Computed values

tetragonal yttrium sulfide fluoride | r2SCAN | shear modulus G: 60.9 GPa | modulus of elasticity: 155 GPa | Poisson's ratio σ: 0.27 | volumetric mass density: 4.78 g/cm^3 | bulk modulus B: 114 GPa | elastic anisotropy index Aᵁ: 0.11 [lab value: density = 4.79 g/cm³ (tetragonal PbFCl type, X-ray density)]